| Crystal | Symmetry | System | Theory | Remark | ΔE_sub [eV] |
|---|---|---|---|---|---|
| HfP₂S₆ | Fdd2 | substitutional tin impurity at the phosphorus site (Sn_P), substituted fraction x = 1/8 | DFT-HSE06 | doubtful: it includes the strain energy of another functional's geometry | 2.1 |
| GeO₄Ti | P2₁2₁2 | substitutional silicon impurity at the germanium site (Si_Ge), substituted fraction x = 1/8 | DFT-PBEsol | doubtful: the cell isn't fully relaxed | -2.7 |
| Y2Sc3In3N8 | C2/m | Ge substituting for N (site 3 of 5), 1 in 16 | DFT (LDA) | doubtful: it includes the strain energy of another functional's geometry | 6.0 |
| Ag₂BeSe₄Si | I4̄ | substitutional cobalt impurity at the silver site (Co_Ag) (site 1 of 2), substituted fraction x = 1/10 | BEEF-vdW | doubtful: it includes the strain energy of another functional's geometry | 1.2 |
| Ba₃O₅Si | I4/mcm | substitutional zinc impurity at the silicon site (Zn_Si), substituted fraction x = 1/4 | TM | doubtful: it includes the strain energy of another functional's geometry | 8.5 |
| L12 PtNi3 | Pm-3m | Nb substituting for Pt, 1 in 8 | PET-OMat-S (machine-learned potential) | - | -0.5 |
| PdAuAgCu | P4mm | Zn substituting for Au, 1 in 8 | DFT-r2SCAN | - | -0.1 |
| C₅Ge₂Si₇ | Imm2 | substitutional antimony impurity at the germanium site (Sb_Ge), substituted fraction x = 1/4 | r²SCAN+SOC | doubtful: it includes the strain energy of another functional's geometry | 1.0 |
| Ni5CuGe2 | Pbam | Si substituting for Ge, 1 in 8 | DFT-r2SCAN | - | -0.7 |
| Ge₂HfO₈Sn | Pm | substitutional sulfur impurity at the oxygen site (S_O) (site 6 of 8), substituted fraction x = 1/32 | DFT-PBEsol | - | 3.9 |
| ZrTaMo2S8 | Pmm2 | W substituting for Mo (site 1 of 2), 1 in 4 | r²SCAN+D3(BJ) | - | 0.1 |
| Ti4TaN4 | I4/m | W substituting for Ti, 1 in 16 | DFT-r2SCAN | - | 2.9 |
| Pd3S4 | Fd-3m | Se substituting for S, 1 in 32 | DFT-HSE06 | - | 0.0 |
| TeO2 | C2/c | Sc substituting for Te, 1 in 8 | DFT-HSE06 | doubtful: it includes the strain energy of another functional's geometry | -4.0 |
| Pb₄S₄SeSn | C2 | substitutional aluminum impurity at the tin site (Al_Sn), substituted fraction x = 1/5 | DFT-PBEsol | doubtful: it relaxed to a cell whose proportions differ from the given one's by over 8% | -0.5 |
| AlIn₂Sb₃ | P1 | substitutional zinc impurity at the aluminum site (Zn_Al), substituted fraction x = 1/6 | MACE-MPA-0 (machine-learned potential) | - | -0.1 |
| Bi₂CdLi₂Mg | P4̄m2 | substitutional silver impurity at the magnesium site (Ag_Mg), substituted fraction x = 1/4 | optPBE-vdW | doubtful: it includes the strain energy of another functional's geometry | 1.1 |
| MgO₃V | Cmcm | substitutional sulfur impurity at the oxygen site (S_O) (2-fold site), substituted fraction x = 1/24 | mBEEF | doubtful: it includes the strain energy of another functional's geometry | 3.6 |
| wolframite-type GaO₄Ta | P2/c | substitutional bismuth impurity at the tantalum site (Bi_Ta), substituted fraction x = 1/8 | mBEEF | doubtful: it includes the strain energy of another functional's geometry | 7.7 |
| wurtzite-derived N₂TiZn | - | substitutional vanadium impurity at the titanium site, substituted fraction x = 1/8 | vdW-DF-cx | doubtful: it includes the strain energy of another functional's geometry | 1.9 |
| Pt5Ni3Ge7Si | Pm | As substituting for Ge (site 7 of 7), 1 in 21 | rev-vdW-DF2 | doubtful: it includes the strain energy of another functional's geometry | 0.4 |
| AgBaSbSe₃ | P2₁/m | substitutional bismuth impurity at the antimony site (Bi_Sb), substituted fraction x = 1/4 | DFT-PBEsol | - | -0.4 |
| Si | - | substitutional bromine (Br_Si), substituted fraction x = 1/54 | DFT-r2SCAN | doubtful | 2.8 |
| AlCuNiZn | P4mm | substitutional tin impurity at the aluminum site (Sn_Al), substituted fraction x = 1/8 | DFT-r2SCAN | - | 1.6 |
| GeLa₂MgO₆ | R3̄ | substitutional barium impurity at the lanthanum site (Ba_La), substituted fraction x = 1/6 | DFT (LDA) | doubtful: it includes the strain energy of another functional's geometry | 4.0 |
| CdTe₃Zn₂ | C222₁ | substitutional mercury impurity at the zinc site (Hg_Zn) (site 2 of 2), substituted fraction x = 1/8 | SevenNet-0 (machine-learned potential) | - | 0.6 |
| ErPdCu4 | F-43m | Ni substituting for Pd, 1 in 4 | DFT-HSE06 | doubtful: it includes the strain energy of another functional's geometry | -8.8 |
| tetragonal WO3 | P4/ncc | In substituting for W, 1 in 8 | DFT (LDA) | doubtful: it includes the strain energy of another functional's geometry | 9.7 |
| BaIn₆Pt₄ | P6̄m2 | substitutional lead impurity at the indium site (Pb_In) (12-fold site), substituted fraction x = 1/18 | optB88-vdW | doubtful: it includes the strain energy of another functional's geometry | 0.7 |
| TeO3 | R-3c | In substituting for Te, 1 in 8 | PET-OMat-S+D3(BJ) (machine-learned potential) | - | 3.6 |
| GaNbO₄ | C2/m | substitutional selenium impurity at the oxygen site (Se_O) (site 1 of 4), substituted fraction x = 1/24 | r²SCAN+D3(BJ) | - | 5.2 |
| ordered Ge₀.₇₅Si₀.₂₅ | C2 | substitutional aluminum impurity at the silicon site (Al_Si) (next to 3 Ge and 1 Si), substituted fraction x = 1/6 | DFT (LDA) | doubtful: it includes the strain energy of another functional's geometry | 0.5 |